DFT results

Boltzmann equation in PET-MAD (on a structure that the potential relaxed and DFT didn't) predicts that half-Heusler ZrPtSn (temperature: 300) has a mean lattice thermal conductivity at 300 K by the Boltzmann equation in a learned potential of 12.90 W/(m K), a lattice thermal conductivity in its best direction at 300 K by the Boltzmann equation in a learned potential of 12.90 W/(m K), a lattice thermal conductivity in its worst direction at 300 K by the Boltzmann equation in a learned potential of 12.9 W/(m K), a ratio of the best direction's lattice thermal conductivity to the worst's at 300 K by the Boltzmann equation in a learned potential of 1.00, a mean lattice thermal conductivity with one isotope of each element at 300 K by the Boltzmann equation in a learned potential of 13.40 W/(m K) and a mean width of the phonons, as a share of their frequency, at 300 K by the Boltzmann equation in a learned potential of 0.5 %. Boltzmann equation in PET-MAD, on a structure that the potential relaxed and DFT didn't gives monoclinic RuP4 (temperature: 300) a mean lattice thermal conductivity at 300 K by the Boltzmann equation in a learned potential of 20.87 W/(m K), a lattice thermal conductivity in its best direction at 300 K by the Boltzmann equation in a learned potential of 25.52 W/(m K), a lattice thermal conductivity in its worst direction at 300 K by the Boltzmann equation in a learned potential of 18.44 W/(m K), a ratio of the best direction's lattice thermal conductivity to the worst's at 300 K by the Boltzmann equation in a learned potential of 1.38, a mean lattice thermal conductivity with one isotope of each element at 300 K by the Boltzmann equation in a learned potential of 21.71 W/(m K) and a mean width of the phonons, as a share of their frequency, at 300 K by the Boltzmann equation in a learned potential of 0.5 %. PBEsol, quasi-harmonic to first order predicts that BeO [F-43m, #216] has a mean linear thermal expansion at 300 K by PBEsol of 4.8 10⁻⁶/K, a mean linear thermal expansion from 300 to 1000 K by PBEsol of 8.2 10⁻⁶/K and a mean Grüneisen parameter at 300 K by PBEsol of 0.97. Measurements on BeO (P63mc) find a linear thermal expansion coefficient of 7.6 10⁻⁶/K (ceramic, 298 to 773 K, 97% dense) and a Grüneisen parameter of 1.27. r2SCAN meta-GGA gives Li2CaTiO4 [I-42m, #121] a hydrostatic piezoelectric coefficient of 0.0 pC/N, a largest piezoelectric shear coefficient of 120.0 pC/N and a largest coupling of a shear thickness vibration of 36.8 %. r2SCAN meta-GGA gives ScAu2Si2 [I4/mmm, #139] a magnetic moment of 0.0 μB per atom. r2SCAN meta-GGA gives KIO2F2 [Pca21] (window: 700 1400) a strongest Raman line between 700 and 1400 cm⁻¹ of 804 cm⁻¹, a scattering efficiency of the strongest Raman line between 700 and 1400 cm⁻¹ of 295.4 10⁻⁹ per cm and steradian, a scattering efficiency of all the Raman lines between 700 and 1400 cm⁻¹, longitudinal ones aside of 701.0 10⁻⁹ per cm and steradian, a share of the strongest Raman line between 700 and 1400 cm⁻¹ in the spectrum's area of 27 % and a highest vibration at Γ, without the longitudinal shift of 849 cm⁻¹. r2SCAN meta-GGA gives CeThN2Te [I4mm, #107] a magnetic moment of 0.0 μB per atom. an independent-particle absorption spectrum (r2SCAN+rVV10, shifted to HSE06's gap) gives CsRbS [Pnma, #62] (gap: HSE06, wavelength: 589, thickness: 500) a Abbe number of 15.3. GGA-PBEsol predicts that Mg2ZnWN4 [Pmn21, #31] has a formation energy of -0.7 eV per atom. HSE06 hybrid DFT predicts that hexagonal Pr(OH)3 (remark: 4f levels left out) has a theoretical least direct gap of 5.41 eV. phonons alone in r2SCAN, at 300 K gives La4As3Te [Cmmm, #65] a mean free path of electrons at 300 K in r2SCAN of 12.5 nm. r2SCAN meta-GGA predicts that YHgPb [P-62m] has a volume of 27 Å³ per atom. r2SCAN, of the electrons alone, at long wavelengths predicts that ScAlSe3 [Pm, #6] has a birefringence of 0.365 and a refractive index of 2.494. r2SCAN+rVV10 predicts that NaScTe2 [R-3m, #166] has a lowest optical vibration of 95 cm⁻¹ and a highest vibration at Γ, with the longitudinal shift of 258 cm⁻¹. r2SCAN meta-GGA predicts that BaPbBiTaO6 [R3, #146] has a magnetic moment of 0.0 μB per atom. r2SCAN meta-GGA gives Sm2OSF2 [P63/m, #176] (remark: 4f levels left out) a theoretical least direct gap of 3.41 eV. r2SCAN meta-GGA predicts that La2TlH2 [I4/mmm, #139] has a phonon-limited resistivity at 300 K along the best direction in r2SCAN of 47.29 μΩ cm. r2SCAN meta-GGA predicts that LuZnGe [P63/mmc, #194] has a magnetic moment of 0.0 μB per atom. r2SCAN+rVV10 predicts that BaZn2Sb2 [I4/mmm, #139] has a formation energy of -0.6 eV per atom. r2SCAN+rVV10 predicts that RbSrCl3 [R-3] has a density of 2.63 g/cm³, an energy above competing phases of 61 meV/atom and a cohesive energy of 3.97 eV/atom. G0W0 from r2SCAN (with r2SCAN's spin-orbit coupling added) predicts that BaAgSeF [P4/nmm, #129] has a theoretical least direct gap by G0W0 with spin-orbit coupling of 2.58 eV and a theoretical excess of the least direct gap over the band gap by G0W0 with spin-orbit coupling of 0.00 eV. r2SCAN meta-GGA gives Ca3IrC4 [Immm] a magnetic moment of 0.0 μB per atom. r2SCAN+rVV10 gives SrV2O6 [C2/m] a static dielectric constant of 12. Boltzmann equation in PET-MAD, on a structure that the potential relaxed and DFT didn't gives CuNbS2 [R3m, #160] (temperature: 300) a mean lattice thermal conductivity at 300 K by the Boltzmann equation in a learned potential of 5.04 W/(m K), a lattice thermal conductivity in its best direction at 300 K by the Boltzmann equation in a learned potential of 5.04 W/(m K), a lattice thermal conductivity in its worst direction at 300 K by the Boltzmann equation in a learned potential of 5.04 W/(m K), a ratio of the best direction's lattice thermal conductivity to the worst's at 300 K by the Boltzmann equation in a learned potential of 1.00, a mean lattice thermal conductivity with one isotope of each element at 300 K by the Boltzmann equation in a learned potential of 5.06 W/(m K) and a mean width of the phonons, as a share of their frequency, at 300 K by the Boltzmann equation in a learned potential of 4.8 %.